Crystal  Symmetry  Method  Result  experimental value
alpha-oxygen (O)  -  rVV10  density 1.573 g/cm^3; conventional-cell β 113.0 deg  density = 1538 kg/m³ (α)
rhombohedral magnesium yttrium hafnium oxide MgY2HfO6  R-3  DFT-r2SCAN  density 6.321 g/cm^3; mean distance to the closest neighbouring atom 2.106 angstrom; cell length a 5.605 angstrom; length of lattice vector c 13.81 angstrom; mean Y-site bond distance (CN = 3) 2.214 angstrom  -